Relaxed structures from a DFT study of an As vacancy near the interface of pseudomorphic In0.5Ga0.5P on GaAs(001)

They can include metastable forms and reference structures, such as a clean host or a free molecule. Learned potentials proposed many of the starting structures, and made any amorphous part.

A periodic cell (As47Ga76In20P48, net moment 1 μB), relaxed in r2SCAN:
191
Lattice="11.3359 0 0 0 11.3359 0 0 0 33.8213" pbc="T T T"
Ga 2.849 2.829 0.638
Ga 8.516 2.831 0.636
Ga 2.849 8.498 0.636
Ga 8.516 8.498 0.637
Ga 0.014 5.665 0.668
Ga 5.683 5.665 0.671
Ga 0.018 11.333 0.673
Ga 5.683 11.333 0.668
As 1.43 1.431 2.081
As 7.092 1.432 2.071
As 4.281 4.222 2.074
As 9.948 4.225 2.072
As 1.423 7.1 2.071
As 7.093 7.1 2.077
As 4.282 9.891 2.071
As 9.949 9.89 2.073
Ga 0.021 2.832 3.512
Ga 5.69 2.827 3.513
Ga 2.853 5.662 3.469
Ga 8.525 5.662 3.476
Ga 0.023 8.495 3.513
Ga 5.689 8.499 3.514
Ga 2.865 11.327 3.479
Ga 8.525 11.332 3.469
As 4.287 1.396 4.922
As 9.938 1.403 4.908
As 7.117 4.246 4.913
As 1.446 4.253 4.912
As 4.268 7.069 4.907
As 9.944 7.067 4.917
As 1.448 9.916 4.912
As 7.119 9.921 4.911
Ga 2.857 2.818 6.324
Ga 8.531 2.823 6.337
Ga 0.031 5.66 6.346
Ga 5.691 5.658 6.324
Ga 2.859 8.488 6.333
Ga 8.534 8.5 6.328
Ga 0.033 11.335 6.328
Ga 5.723 11.332 6.355
As 4.279 4.231 7.736
As 7.115 7.075 7.734
As 4.279 9.913 7.741
As 9.957 9.918 7.747
As 1.44 1.413 7.751
As 7.156 1.403 7.793
As 9.958 4.226 7.76
As 1.447 7.076 7.771
Ga 5.702 8.496 9.144
Ga 8.617 0.002 9.237
Ga 0.03 2.813 9.203
Ga 5.69 2.824 9.162
Ga 2.862 5.623 9.175
Ga 8.532 5.655 9.151
Ga 0.027 8.517 9.176
Ga 2.862 11.328 9.163
As 4.294 7.057 10.546
As 4.256 1.421 10.581
As 1.462 4.191 10.629
As 7.124 4.226 10.568
As 9.943 7.081 10.566
As 1.45 9.933 10.601
As 7.121 9.913 10.561
As 10.097 1.366 10.728
Ga 2.88 8.48 11.938
Ga 5.676 11.318 11.949
Ga 8.525 2.776 11.971
Ga 0.052 5.679 11.961
Ga 5.7 5.653 11.969
Ga 8.529 8.506 11.978
Ga 2.812 2.715 12.137
Ga 0.309 0.022 12.31
As 9.886 4.296 13.346
As 7.066 1.412 13.386
As 4.259 4.272 13.383
As 1.422 7.111 13.385
As 7.07 7.114 13.379
As 9.93 9.93 13.398
As 4.188 9.976 13.351
Ga 2.437 0.18 14.327
Ga 5.617 2.822 14.791
Ga 2.844 5.699 14.78
Ga 8.45 5.694 14.837
Ga 5.614 8.549 14.769
Ga 11.307 8.505 14.808
Ga 8.471 11.319 14.786
Ga 11.121 3.049 14.976
As 4.077 1.386 16.029
As 1.405 9.979 16.108
As 9.891 1.41 16.221
As 7.037 4.225 16.207
As 1.429 4.266 16.218
As 4.243 7.128 16.205
As 9.897 7.106 16.221
As 7.038 9.913 16.203
Ga 5.551 0.021 17.512
Ga 2.835 2.795 17.607
Ga 5.642 5.679 17.606
Ga 11.299 5.69 17.627
Ga 8.465 8.514 17.643
Ga 2.804 8.562 17.585
Ga 0.009 11.318 17.596
Ga 8.454 2.852 17.656
P 1.449 1.339 18.929
P 7.065 1.331 18.883
P 4.164 4.332 18.91
P 9.84 4.336 18.941
P 1.455 7.037 18.906
P 7.113 7.008 18.936
P 4.16 10.022 18.916
P 9.838 10.016 18.92
Ga 8.453 0.009 20.338
In 5.64 2.844 20.34
Ga 2.809 5.681 20.345
In 5.636 8.519 20.337
In 11.309 8.515 20.344
Ga 2.809 0.01 20.367
In 11.317 2.834 20.354
Ga 8.477 5.677 20.374
P 4.101 1.438 21.773
P 9.75 1.432 21.758
P 7.191 4.241 21.772
P 1.53 4.25 21.766
P 4.096 7.105 21.762
P 9.77 7.106 21.773
P 1.526 9.912 21.773
P 7.19 9.913 21.766
In 5.65 0.009 23.185
In 11.307 0.009 23.177
Ga 2.817 2.845 23.204
Ga 8.482 2.838 23.205
In 5.646 5.678 23.18
In 11.32 5.675 23.185
Ga 2.814 8.506 23.204
Ga 8.482 8.511 23.203
P 1.515 1.423 24.609
P 7.188 1.421 24.618
P 4.12 4.256 24.616
P 9.788 4.252 24.613
P 1.521 7.089 24.618
P 7.187 7.09 24.613
P 4.12 9.92 24.614
P 9.786 9.922 24.615
Ga 2.82 0.004 26.029
Ga 8.491 0.004 26.036
In 5.657 2.841 26.049
In 11.325 2.84 26.048
Ga 2.824 5.672 26.036
Ga 8.491 5.672 26.032
In 5.657 8.508 26.049
In 11.325 8.508 26.048
P 4.126 1.405 27.459
P 9.797 1.406 27.462
P 1.528 4.264 27.463
P 7.197 4.265 27.463
P 4.129 7.074 27.463
P 9.796 7.073 27.461
P 1.528 9.933 27.462
P 7.196 9.932 27.464
In 5.665 0.004 28.914
In 11.334 0.003 28.915
Ga 2.832 2.835 28.863
Ga 8.5 2.836 28.864
In 5.666 5.671 28.915
In 11.333 5.671 28.915
Ga 2.832 8.504 28.863
Ga 8.5 8.503 28.864
P 1.551 1.442 30.309
P 7.219 1.442 30.309
P 4.123 4.223 30.308
P 9.791 4.223 30.309
P 1.551 7.11 30.309
P 7.219 7.11 30.309
P 4.123 9.891 30.308
P 9.791 9.891 30.308
Ga 2.841 -0.001 31.709
Ga 8.51 -0.001 31.71
Ga 2.841 5.666 31.709
Ga 8.508 5.667 31.709
In 0.007 2.834 31.756
In 5.674 2.835 31.755
In 0.006 8.503 31.756
In 5.674 8.502 31.755
P 4.201 1.323 33.158
P 9.871 1.323 33.161
P 1.49 4.337 33.16
P 7.157 4.338 33.16
P 4.202 6.991 33.159
P 9.868 6.991 33.158
P 1.49 10.006 33.16
P 7.158 10.005 33.159

A periodic cell (As47Ga76In20P48, charge +1), relaxed in r2SCAN:
191
Lattice="11.3359 0 0 0 11.3359 0 0 0 33.8213" pbc="T T T"
Ga 2.835 2.821 0.633
Ga 8.503 2.823 0.626
Ga 2.834 8.491 0.626
Ga 8.502 8.49 0.63
Ga 0 5.656 0.661
Ga 5.669 5.656 0.662
Ga 0.001 11.324 0.662
Ga 5.669 11.324 0.661
As 1.408 1.419 2.075
As 7.077 1.424 2.064
As 4.266 4.214 2.069
As 9.931 4.214 2.067
As 1.409 7.092 2.064
As 7.076 7.09 2.071
As 4.264 9.88 2.066
As 9.933 9.882 2.068
Ga 5.672 2.814 3.5
Ga 11.332 2.816 3.501
Ga 8.501 5.645 3.461
Ga 2.833 5.651 3.456
Ga 0.001 8.481 3.498
Ga 5.664 8.48 3.501
Ga 2.835 11.307 3.463
Ga 8.501 11.318 3.455
As 4.248 1.386 4.898
As 9.91 1.387 4.903
As 1.422 4.239 4.898
As 7.092 4.232 4.91
As 4.246 7.05 4.906
As 9.918 7.052 4.9
As 1.429 9.887 4.912
As 7.089 9.906 4.897
Ga 2.837 2.813 6.305
Ga 8.501 2.805 6.327
Ga -0.001 5.64 6.318
Ga 5.662 5.636 6.321
Ga 2.831 8.451 6.336
Ga 8.497 8.473 6.3
Ga 0.007 11.312 6.303
Ga 5.663 11.306 6.311
As 1.417 1.398 7.724
As 7.06 1.396 7.748
As 4.244 4.216 7.747
As 9.931 4.219 7.747
As 7.085 7.056 7.728
As 4.249 9.889 7.737
As 9.927 9.888 7.715
As 1.429 7.006 7.776
Ga 2.856 0.011 9.132
Ga 8.502 5.639 9.14
Ga 11.324 8.45 9.119
Ga 5.662 8.462 9.137
Ga 8.488 11.289 9.112
Ga 0.049 2.834 9.158
Ga 5.635 2.809 9.181
Ga 2.825 5.555 9.235
As 9.895 1.439 10.534
As 1.454 9.877 10.529
As 7.101 9.871 10.543
As 4.219 1.392 10.624
As 7.079 4.23 10.565
As 9.936 7.041 10.562
As 4.242 7.057 10.568
As 1.466 4.069 10.729
Ga 11.091 11.075 11.72
Ga 5.685 11.291 11.933
Ga 8.463 2.807 11.997
Ga 0.051 5.638 11.959
Ga 5.636 5.623 11.973
Ga 8.487 8.441 11.959
Ga 2.857 8.484 12
Ga 2.75 2.484 12.342
As 7.047 1.409 13.39
As 4.214 4.21 13.401
As 9.893 4.283 13.355
As 1.421 7.08 13.392
As 7.047 7.072 13.386
As 9.878 9.894 13.416
As 4.223 9.98 13.373
Ga 2.779 0.364 14.489
Ga 8.468 0.029 14.806
Ga 5.682 2.885 14.817
Ga 2.865 5.692 14.804
Ga 8.497 5.721 14.846
Ga 0.056 8.545 14.8
Ga 5.647 8.547 14.785
Ga 11.161 3.062 14.986
As 1.474 10.086 16.05
As 9.92 1.429 16.223
As 4.244 1.474 16.175
As 1.45 4.28 16.245
As 7.093 4.274 16.229
As 4.264 7.14 16.208
As 9.949 7.157 16.209
As 7.075 9.918 16.212
Ga 0.048 0.01 17.597
Ga 5.651 0.026 17.591
Ga 5.672 5.709 17.627
Ga 11.331 5.728 17.639
Ga 2.839 8.614 17.566
Ga 2.861 2.84 17.668
Ga 8.499 2.881 17.673
Ga 8.51 8.534 17.658
P 1.477 1.361 18.943
P 7.133 1.36 18.922
P 4.202 4.37 18.939
P 9.877 4.369 18.948
P 7.149 7.035 18.943
P 1.492 7.085 18.895
P 4.196 10.042 18.928
P 9.883 10.039 18.922
Ga 2.838 0.029 20.383
Ga 8.51 0.031 20.366
In 0.011 2.862 20.371
In 5.672 2.865 20.364
Ga 2.839 5.725 20.358
Ga 8.505 5.699 20.388
In 0.005 8.535 20.36
In 5.667 8.536 20.357
P 4.127 1.456 21.781
P 9.791 1.456 21.777
P 1.559 4.283 21.767
P 7.222 4.263 21.783
P 4.125 7.13 21.778
P 9.798 7.127 21.78
P 1.554 9.932 21.783
P 7.224 9.936 21.77
In 0.002 0.023 23.196
In 5.675 0.022 23.195
Ga 2.84 2.867 23.21
Ga 8.506 2.855 23.22
In 0.005 5.691 23.197
In 5.669 5.692 23.195
Ga 2.838 8.526 23.22
Ga 8.505 8.528 23.213
P 1.54 1.444 24.615
P 7.208 1.437 24.624
P 4.14 4.271 24.622
P 9.809 4.269 24.621
P 1.54 7.106 24.624
P 7.208 7.107 24.619
P 4.142 9.938 24.622
P 9.806 9.937 24.622
Ga 2.837 0.019 26.037
Ga 8.505 0.015 26.043
Ga 2.837 5.684 26.043
Ga 8.505 5.684 26.04
In 0.003 2.849 26.056
In 5.67 2.849 26.056
In 0.002 8.517 26.057
In 5.671 8.516 26.057
P 4.138 1.416 27.465
P 9.807 1.415 27.466
P 1.539 4.274 27.466
P 7.207 4.275 27.465
P 4.139 7.083 27.467
P 9.806 7.083 27.466
P 1.54 9.944 27.463
P 7.207 9.942 27.466
In 0.003 0.006 28.917
In 5.669 0.006 28.917
Ga 2.836 2.84 28.866
Ga 8.504 2.841 28.866
In 0.002 5.674 28.917
In 5.67 5.673 28.918
Ga 2.836 8.509 28.865
Ga 8.504 8.508 28.866
P 1.553 1.445 30.309
P 7.22 1.445 30.31
P 4.124 4.226 30.31
P 9.792 4.226 30.31
P 1.552 7.113 30.31
P 7.221 7.113 30.31
P 4.123 9.895 30.31
P 9.792 9.894 30.309
Ga 2.835 5.664 31.707
Ga 8.503 5.665 31.706
Ga 2.835 11.334 31.706
Ga 8.503 11.332 31.706
In 0.001 2.83 31.752
In 5.668 2.83 31.752
In 0 8.498 31.752
In 5.669 8.498 31.751
P 4.192 1.319 33.158
P 9.861 1.319 33.157
P 1.482 4.332 33.159
P 7.149 4.334 33.156
P 4.193 6.987 33.157
P 9.86 6.988 33.157
P 1.481 10.002 33.156
P 7.15 10.001 33.157

A periodic cell (As47Ga76In20P48, charge +1), relaxed in r2SCAN:
191
Lattice="11.3359 0 0 0 11.3359 0 0 0 33.8213" pbc="T T T"
Ga 2.83 2.833 0.63
Ga 8.501 2.836 0.627
Ga 2.834 8.503 0.627
Ga 8.501 8.503 0.628
Ga 0.002 0.004 0.663
Ga 5.667 0.001 0.66
Ga 5.667 5.669 0.662
Ga 11.334 5.67 0.66
As 1.404 1.441 2.077
As 7.072 1.441 2.061
As 4.258 4.229 2.062
As 9.927 4.233 2.064
As 1.404 7.109 2.061
As 7.072 7.109 2.067
As 4.262 9.898 2.064
As 9.93 9.902 2.062
Ga 8.502 0.005 3.451
Ga 5.663 2.834 3.492
Ga 11.328 2.842 3.505
Ga 2.829 5.668 3.451
Ga 8.5 5.67 3.458
Ga 0 8.507 3.492
Ga 5.666 8.504 3.5
Ga 2.838 11.332 3.463
As 4.251 1.409 4.902
As 9.902 1.416 4.902
As 1.416 4.271 4.902
As 7.08 4.26 4.893
As 4.241 7.073 4.893
As 9.913 7.088 4.893
As 1.422 9.922 4.902
As 7.094 9.932 4.893
Ga 0.004 0.01 6.305
Ga 5.683 0.003 6.316
Ga 2.823 2.83 6.301
Ga 8.479 2.837 6.313
Ga 5.661 5.667 6.309
Ga 11.333 5.692 6.316
Ga 2.831 8.487 6.312
Ga 8.502 8.509 6.306
As 1.413 1.422 7.729
As 4.24 4.246 7.723
As 9.897 4.272 7.709
As 7.08 7.09 7.722
As 4.266 9.903 7.711
As 9.923 9.929 7.724
As 7.079 1.422 7.767
As 1.412 7.093 7.767
Ga 11.307 2.862 9.104
Ga 8.489 5.68 9.14
Ga 5.673 8.497 9.14
Ga 2.854 11.315 9.108
Ga 8.533 0.002 9.162
Ga 5.626 2.838 9.163
Ga 2.832 5.638 9.161
Ga 11.331 8.545 9.165
As 4.189 1.405 10.58
As 9.97 1.441 10.575
As 1.393 4.2 10.572
As 7.068 4.249 10.555
As 4.244 7.08 10.557
As 9.919 7.103 10.555
As 7.091 9.925 10.557
As 1.429 9.981 10.582
Ga 5.675 0.026 11.939
Ga 8.486 2.816 11.938
Ga 0.018 5.683 11.934
Ga 2.807 8.495 11.943
Ga 0.334 0.353 12.039
Ga 2.482 2.5 12.037
Ga 5.6 5.607 11.97
Ga 8.562 8.57 11.974
As 4.099 4.114 13.313
As 9.881 4.292 13.334
As 7.088 7.078 13.342
As 4.271 9.902 13.341
As 10.059 10.074 13.315
As 7.09 1.41 13.379
As 1.421 7.076 13.38
Ga 5.645 2.854 14.722
Ga 11.316 8.525 14.723
Ga 2.858 5.646 14.766
Ga 8.472 5.697 14.826
Ga 5.694 8.475 14.785
Ga 8.524 11.312 14.766
Ga 11.14 3.032 14.939
Ga 3.053 11.119 15.018
As 9.921 1.403 16.213
As 4.283 1.469 16.221
As 1.442 4.237 16.213
As 7.054 4.226 16.191
As 4.263 7.085 16.193
As 9.933 7.126 16.19
As 1.377 9.875 16.222
As 7.095 9.896 16.193
Ga 0.015 0.009 17.646
Ga 8.484 2.85 17.646
Ga 5.669 5.664 17.615
Ga 11.32 5.686 17.611
Ga 8.505 8.5 17.648
Ga 5.693 11.313 17.62
Ga 2.826 2.819 17.682
Ga 2.857 8.476 17.655
P 7.145 1.333 18.937
P 4.196 4.331 18.94
P 9.86 4.338 18.929
P 1.473 6.995 18.937
P 7.142 6.999 18.935
P 4.205 9.993 18.936
P 9.867 10.002 18.939
P 1.475 1.33 18.964
In 5.67 2.833 20.369
In 11.328 2.842 20.371
Ga 2.837 5.662 20.388
Ga 8.5 5.67 20.383
In 0.002 8.5 20.368
In 5.676 8.494 20.37
Ga 2.846 11.324 20.393
Ga 8.508 11.333 20.386
P 4.126 1.425 21.786
P 9.787 1.43 21.785
P 1.547 4.238 21.786
P 7.219 4.237 21.783
P 4.122 7.094 21.784
P 9.79 7.095 21.783
P 1.553 9.9 21.786
P 7.219 9.905 21.783
Ga 2.836 2.831 23.223
Ga 8.502 2.833 23.226
In 0.001 5.668 23.206
In 5.67 5.665 23.203
Ga 2.837 8.497 23.227
Ga 8.505 8.501 23.223
In 0.003 11.334 23.2
In 5.673 11.332 23.206
P 1.536 1.417 24.625
P 7.204 1.418 24.628
P 4.135 4.247 24.625
P 9.803 4.248 24.627
P 1.536 7.085 24.628
P 7.204 7.085 24.625
P 4.136 9.915 24.627
P 9.804 9.917 24.625
Ga 8.505 -0.001 26.047
Ga 2.835 5.666 26.047
Ga 8.503 5.667 26.047
Ga 2.836 11.334 26.047
In 0.001 2.833 26.062
In 5.669 2.833 26.062
In 0.001 8.502 26.062
In 5.67 8.5 26.063
P 4.135 1.403 27.469
P 9.803 1.404 27.469
P 1.535 4.263 27.469
P 7.202 4.263 27.468
P 4.135 7.071 27.469
P 9.803 7.072 27.468
P 1.535 9.931 27.469
P 7.204 9.931 27.468
In 0.001 -0.001 28.921
In 5.669 -0.001 28.921
Ga 2.834 2.833 28.869
Ga 8.502 2.834 28.869
In 0.001 5.668 28.921
In 5.668 5.667 28.922
Ga 2.835 8.501 28.869
Ga 8.503 8.502 28.869
P 1.548 1.444 30.31
P 7.216 1.444 30.311
P 4.119 4.224 30.311
P 9.787 4.225 30.31
P 1.548 7.112 30.312
P 7.216 7.112 30.31
P 4.12 9.892 30.31
P 9.788 9.893 30.311
Ga 2.834 0 31.707
Ga 8.503 0.001 31.709
Ga 2.834 5.667 31.709
Ga 8.501 5.669 31.707
In 0 2.835 31.752
In 5.667 2.834 31.755
In 0 8.504 31.755
In 5.668 8.502 31.753
P 4.187 1.327 33.157
P 9.858 1.329 33.157
P 1.476 4.34 33.157
P 7.145 4.343 33.155
P 4.189 6.996 33.156
P 9.856 6.996 33.156
P 1.478 10.012 33.157
P 7.146 10.01 33.156

A periodic cell (As47Ga76In20P48, charge +1), relaxed in r2SCAN:
191
Lattice="11.3359 0 0 0 11.3359 0 0 0 33.8213" pbc="T T T"
Ga 2.834 2.836 0.622
Ga 8.502 2.835 0.621
Ga 2.833 8.504 0.621
Ga 8.5 8.503 0.622
Ga 5.666 0.001 0.654
Ga 11.334 0.001 0.656
Ga -0.001 5.668 0.654
Ga 5.668 5.67 0.655
As 1.405 1.44 2.063
As 7.073 1.44 2.058
As 4.261 4.232 2.062
As 9.929 4.231 2.062
As 1.405 7.108 2.058
As 7.073 7.108 2.063
As 4.26 9.899 2.062
As 9.928 9.898 2.062
Ga 2.833 0.002 3.449
Ga 8.497 0.001 3.446
Ga 2.834 5.673 3.446
Ga 8.502 5.669 3.449
Ga -0.001 2.836 3.492
Ga 5.67 2.837 3.488
Ga 5.666 8.504 3.491
Ga 11.334 8.5 3.488
As 4.249 1.412 4.891
As 9.908 1.41 4.891
As 1.422 4.266 4.891
As 7.09 4.261 4.894
As 4.245 7.08 4.895
As 9.913 7.078 4.894
As 1.419 9.924 4.891
As 7.088 9.929 4.895
Ga 5.663 0.001 6.305
Ga 2.844 2.847 6.292
Ga 8.503 2.837 6.302
Ga 5.672 5.675 6.305
Ga 11.333 5.668 6.306
Ga 2.834 8.507 6.301
Ga 8.496 8.499 6.301
Ga 11.323 11.327 6.296
As 1.415 1.42 7.695
As 7.082 1.421 7.73
As 4.257 4.258 7.731
As 9.918 4.252 7.731
As 1.414 7.091 7.73
As 7.083 7.088 7.733
As 4.25 9.92 7.732
As 9.912 9.913 7.732
Ga 2.817 0.017 9.11
Ga 0.014 2.821 9.108
Ga 5.687 2.857 9.142
Ga 2.853 5.693 9.139
Ga 8.501 5.67 9.146
Ga 5.667 8.504 9.145
Ga 11.314 8.485 9.143
Ga 8.479 11.318 9.14
As 9.904 1.452 10.55
As 1.383 4.268 10.548
As 4.262 1.391 10.553
As 7.1 4.252 10.582
As 4.251 7.106 10.581
As 9.918 7.072 10.582
As 1.444 9.91 10.556
As 7.066 9.918 10.581
Ga 3.053 3.065 11.789
Ga 11.114 11.125 11.795
Ga 8.516 2.854 12.028
Ga 5.692 5.696 11.975
Ga 11.316 5.654 12.025
Ga 2.848 8.516 12.027
Ga 8.476 8.479 11.979
Ga 5.654 11.321 12.024
As 7.092 1.409 13.401
As 10.05 4.123 13.449
As 4.277 4.292 13.443
As 1.422 7.075 13.401
As 7.091 7.077 13.426
As 9.883 9.898 13.443
As 4.121 10.052 13.444
Ga 0.315 2.517 14.698
Ga 2.552 0.282 14.762
Ga 5.675 2.809 14.822
Ga 8.561 5.609 14.838
Ga 0.026 8.495 14.822
Ga 5.615 8.555 14.797
Ga 8.498 0.029 14.871
Ga 2.806 5.672 14.871
As 4.214 1.444 16.207
As 9.987 1.441 16.2
As 1.404 4.172 16.201
As 7.082 4.227 16.221
As 4.261 7.114 16.221
As 9.932 7.098 16.221
As 1.402 9.947 16.206
As 7.067 9.899 16.221
Ga 8.528 2.836 17.644
Ga 11.334 5.642 17.61
Ga 5.675 5.673 17.631
Ga 2.838 8.525 17.646
Ga 5.645 11.332 17.612
Ga 11.313 11.318 17.648
Ga 2.852 2.857 17.681
Ga 8.497 8.495 17.664
P 1.474 1.331 18.945
P 7.144 1.332 18.919
P 9.87 4.329 18.948
P 1.475 6.997 18.919
P 4.192 10.007 18.949
P 4.211 4.347 18.961
P 7.142 7 18.952
P 9.851 9.988 18.961
Ga 2.828 0.006 20.39
In 0.007 2.826 20.373
In 5.683 2.831 20.365
Ga 2.836 5.679 20.385
Ga 8.506 5.664 20.391
In 0.003 8.486 20.365
In 5.666 8.503 20.372
Ga 8.491 11.333 20.386
P 4.126 1.432 21.784
P 9.782 1.428 21.785
P 1.55 4.243 21.785
P 7.22 4.236 21.791
P 4.118 7.102 21.792
P 9.79 7.093 21.792
P 1.546 9.9 21.784
P 7.211 9.907 21.792
In 5.665 0.002 23.206
Ga 2.837 2.837 23.218
Ga 8.505 2.832 23.227
In 0.002 5.664 23.206
In 5.668 5.667 23.2
Ga 2.832 8.505 23.226
Ga 8.502 8.502 23.223
In 11.333 11.332 23.196
P 1.534 1.418 24.621
P 7.202 1.418 24.63
P 9.803 4.248 24.631
P 4.134 4.25 24.628
P 1.534 7.086 24.63
P 7.202 7.085 24.627
P 4.132 9.919 24.631
P 9.801 9.918 24.628
Ga 2.831 0.002 26.044
Ga 8.502 0 26.045
Ga 2.834 5.668 26.045
Ga 8.502 5.668 26.045
In 0.003 2.831 26.058
In 5.668 2.835 26.06
In -0.001 8.502 26.06
In 5.668 8.502 26.059
P 4.132 1.406 27.469
P 9.802 1.405 27.47
P 1.534 4.263 27.469
P 7.202 4.264 27.47
P 4.133 7.073 27.47
P 9.801 7.073 27.47
P 1.533 9.933 27.469
P 7.201 9.931 27.47
In -0.001 0 28.918
In 5.667 0.001 28.916
Ga 2.834 2.835 28.866
Ga 8.502 2.834 28.865
In 0 5.668 28.916
In 5.667 5.669 28.917
Ga 2.833 8.503 28.865
Ga 8.501 8.502 28.866
P 1.548 1.444 30.31
P 7.216 1.444 30.31
P 4.119 4.226 30.311
P 9.787 4.226 30.31
P 1.548 7.112 30.31
P 7.216 7.112 30.31
P 4.118 9.894 30.31
P 9.786 9.893 30.311
Ga 2.833 0.002 31.703
Ga 8.501 0.001 31.703
In 0 2.835 31.747
In 5.668 2.835 31.748
Ga 2.833 5.669 31.703
Ga 8.501 5.669 31.703
In -0.001 8.502 31.748
In 5.667 8.503 31.747
P 4.188 1.329 33.154
P 9.857 1.328 33.154
P 1.478 4.341 33.154
P 7.146 4.342 33.154
P 4.189 6.997 33.154
P 9.856 6.996 33.154
P 1.477 10.011 33.154
P 7.145 10.01 33.154

A periodic cell (As47Ga76In20P48, charge +1), relaxed in r2SCAN:
191
Lattice="11.3359 0 0 0 11.3359 0 0 0 33.8213" pbc="T T T"
Ga 2.817 2.838 0.632
Ga 8.488 2.838 0.625
Ga 2.82 8.506 0.625
Ga 8.486 8.505 0.629
Ga 5.654 0.002 0.661
Ga 11.321 0.003 0.661
Ga 5.654 5.671 0.661
Ga 11.321 5.671 0.66
As 1.383 1.443 2.074
As 7.056 1.444 2.064
As 4.243 4.237 2.069
As 9.909 4.235 2.066
As 1.388 7.113 2.063
As 7.054 7.111 2.07
As 4.244 9.901 2.066
As 9.911 9.904 2.068
Ga 2.812 0.001 3.458
Ga 8.477 0.005 3.457
Ga 5.647 2.836 3.496
Ga 11.303 2.838 3.505
Ga 2.81 5.675 3.457
Ga 8.477 5.668 3.458
Ga 5.642 8.503 3.502
Ga 11.315 8.504 3.496
As 4.223 1.413 4.897
As 9.87 1.42 4.912
As 1.395 4.265 4.898
As 7.059 4.262 4.905
As 4.215 7.083 4.91
As 9.89 7.081 4.896
As 1.396 9.928 4.902
As 7.061 9.935 4.9
Ga 5.635 0.002 6.317
Ga 11.308 0.01 6.303
Ga 2.809 2.841 6.305
Ga 8.445 2.835 6.336
Ga 5.633 5.666 6.32
Ga 11.302 5.668 6.311
Ga 2.801 8.506 6.325
Ga 8.469 8.501 6.301
As 1.393 1.423 7.724
As 4.214 4.246 7.748
As 9.886 4.251 7.736
As 1.39 7.07 7.746
As 7.05 7.091 7.728
As 4.216 9.933 7.747
As 9.885 9.93 7.716
As 6.995 1.436 7.776
Ga 0.007 2.861 9.129
Ga 8.457 5.665 9.137
Ga 5.635 8.506 9.14
Ga 11.285 8.494 9.114
Ga 8.441 11.328 9.118
Ga 2.828 0.052 9.159
Ga 5.546 2.828 9.238
Ga 2.805 5.644 9.178
As 9.871 1.463 10.523
As 9.869 7.108 10.542
As 1.431 9.9 10.539
As 1.383 4.229 10.615
As 7.049 4.243 10.569
As 4.228 7.087 10.566
As 7.032 9.938 10.564
As 4.061 1.473 10.734
Ga 11.064 11.103 11.718
Ga 11.283 5.688 11.933
Ga 5.631 0.056 11.962
Ga 8.482 2.863 12
Ga 5.618 5.64 11.973
Ga 2.801 8.465 12
Ga 8.436 8.49 11.959
Ga 2.469 2.769 12.336
As 7.094 1.408 13.39
As 4.193 4.229 13.401
As 9.968 4.234 13.378
As 1.42 7.031 13.39
As 7.083 7.034 13.386
As 4.263 9.909 13.361
As 9.88 9.892 13.415
Ga 0.376 2.771 14.427
Ga 8.547 0.057 14.844
Ga 5.688 2.861 14.757
Ga 8.546 5.645 14.826
Ga 0.029 8.468 14.761
Ga 5.719 8.495 14.803
Ga 2.882 5.678 14.866
Ga 3.079 11.134 15.059
As 10.126 1.503 16.044
As 4.317 1.48 16.246
As 1.436 4.201 16.169
As 7.105 4.226 16.205
As 4.308 7.122 16.233
As 9.952 7.107 16.211
As 1.397 9.877 16.229
As 7.124 9.914 16.207
Ga 0.014 0.049 17.595
Ga 8.618 2.836 17.559
Ga 0.028 5.647 17.587
Ga 5.71 5.666 17.627
Ga 5.731 11.327 17.641
Ga 2.838 2.857 17.666
Ga 2.883 8.492 17.68
Ga 8.535 8.509 17.656
P 1.502 1.335 18.941
P 7.23 1.351 18.892
P 4.231 4.336 18.94
P 9.904 4.331 18.922
P 1.499 6.986 18.924
P 7.176 7.006 18.941
P 4.232 10.012 18.949
P 9.903 10.02 18.921
In 5.728 2.831 20.335
In 0.032 8.506 20.346
Ga 2.864 0.009 20.388
Ga 8.542 0.006 20.372
In 0.029 2.836 20.364
Ga 2.867 5.668 20.382
Ga 8.537 5.666 20.373
In 5.702 8.5 20.372
P 4.165 1.44 21.767
P 9.816 1.435 21.782
P 1.574 4.243 21.78
P 7.248 4.241 21.775
P 4.145 7.101 21.783
P 9.819 7.104 21.769
P 1.575 9.907 21.775
P 7.248 9.917 21.774
In 0.024 -0.001 23.195
In 5.694 0.003 23.195
Ga 2.867 2.839 23.209
Ga 8.526 2.837 23.219
In 0.023 5.673 23.195
In 5.693 5.666 23.194
Ga 2.856 8.505 23.219
Ga 8.528 8.506 23.211
P 1.56 1.423 24.613
P 7.221 1.424 24.622
P 4.155 4.255 24.622
P 9.822 4.256 24.621
P 1.552 7.092 24.622
P 7.223 7.092 24.616
P 4.154 9.923 24.62
P 9.821 9.922 24.621
Ga 2.85 0.004 26.039
Ga 8.517 0.003 26.041
Ga 2.849 5.672 26.041
Ga 8.517 5.673 26.04
In 0.019 2.835 26.05
In 5.683 2.835 26.058
In 0.014 8.504 26.057
In 5.684 8.502 26.053
P 4.143 1.41 27.466
P 9.814 1.411 27.463
P 1.544 4.268 27.463
P 7.212 4.27 27.464
P 4.144 7.078 27.465
P 9.811 7.078 27.466
P 1.545 9.938 27.464
P 7.212 9.937 27.464
In 0.005 0.002 28.916
In 5.673 0.001 28.916
Ga 2.839 2.838 28.865
Ga 8.508 2.838 28.864
In 0.005 5.669 28.916
In 5.673 5.67 28.917
Ga 2.839 8.506 28.865
Ga 8.506 8.506 28.865
P 1.548 1.449 30.308
P 7.216 1.449 30.308
P 4.119 4.23 30.309
P 9.787 4.23 30.309
P 1.548 7.117 30.308
P 7.216 7.117 30.308
P 4.119 9.899 30.31
P 9.787 9.899 30.309
Ga 2.828 0.004 31.706
Ga 8.497 0.003 31.705
Ga 2.828 5.671 31.706
Ga 8.496 5.672 31.705
In 5.662 2.835 31.752
In 11.331 2.836 31.75
In 5.663 8.503 31.751
In 11.33 8.504 31.751
P 4.177 1.333 33.159
P 9.848 1.332 33.156
P 1.468 4.346 33.157
P 7.136 4.346 33.155
P 4.18 7 33.156
P 9.847 7.001 33.157
P 1.468 10.015 33.156
P 7.136 10.014 33.156
